First-principles data

crystal	space group	system	method	result
Re1 S6 V2	Cm	-	r2SCAN+rVV10	average volume per atom 17 Å³/atom
Ag1 Sc2 Zn1	Cmcm	-	PET-OMat-S (machine-learned potential)	formation energy -0.3 eV per atom
TiCo2NiSi5	P3m1	-	MACE-MPA-0 (machine-learned potential)	Hill shear modulus 59.29 GPa; VRH-averaged elastic modulus E 159.2 GPa; C$_{11}$ 257.8 GPa; C$_{12}$ 128.0 GPa; C$_{13}$ 117.4 GPa; C$_{33}$ 273.4 GPa
Pt2Sn5	R-3m	-	r2SCAN	formation energy -0.3 eV per atom
C2 Cr2 N3 Ti3	I4mm	at 8 GPa	r2SCAN	computed E$_{gap}$ 0.0 eV
Cd2 Cl2 Te1	P$\bar{3}$m1	-	rev-vdW-DF2	C$_{33}$ 30.85 GPa; C$_{44}$ 11.90 GPa; VRH Poisson's ratio 0.294; aggregate compressional wave velocity V$_{P}$ 2.976 km/s; v$_{t}$ (polycrystal) 1.607 km/s; elastic-constant Debye temperature T$_{D}$ 179.1 K
Cd1 Sc2 Zr1	P4/mmm	+2.25% biaxial strain in the (001) plane, other dimensions held	WC	density of electronic states g(E) within roughly 0.2 eV on either side of the Fermi level 1.083 states/eV per atom; average Fermi velocity 2.272 10⁵ m/s
Hf1 O3 Zn1	R$\bar{3}$	-	PBEsol	calculated density 8.495 g cm⁻³; nearest-neighbor distance averaged over all atoms 2.028 angstrom; cell length a 5.321 angstrom; average distance from the Hf site to its 6 nearest neighbors 2.081 angstrom